Computed values

r²SCAN run on interstitial O near the interface of amorphous HfO2 on amorphous In3GaZn2O8, 1.4 Å into the amorphous HfO2 from interface 2, bonded to 2 Hf + 1 O at charge 0, bonded to 2 Hf + 1 Zn at charge -2 (remark: one site in one model; a metastable level in HSE06; the defect moves or rebonds away from this site; not converged with the cell's size; the same calculation in HSE06 missed its lab check) finished: transition level above valence band of amorphous In3GaZn2O8 (-1/-2) = 0.42 eV
r²SCAN run on nitrogen on the oxygen site with added hydrogen near the interface of a-Al2O3 on a-In3GaZn2O8, 0.1 Å deep in a-In3GaZn2O8, measured from interface 1 (remark: one site in one model; one charge is only metastable; the glass itself may hold the carrier; the passivant doesn't stay bonded at the defect; includes a wider rearrangement of the stack; its depth differs with its charge; the same calculation in HSE06 missed its lab check) finished: transition level above valence band of amorphous In3GaZn2O8 (+4/+3) = 1.67 eV